First-principles data

Compound & Space group & Case & Theory & Remark & E_f [eV] \\
\hline
Fe2CoAl4 & I4/mmm & neutral Co vacancy, 28-atom cell, from the pure elements & DFT-HSE06 & doubtful: it includes the strain energy of another functional's geometry & 1.19 \\